monoclinic Ca2Pd6Ga (No. 12), point defect Cu_Pd (11-fold site), 1/24 substitution; HSE06; energy of substitution 0.6 eV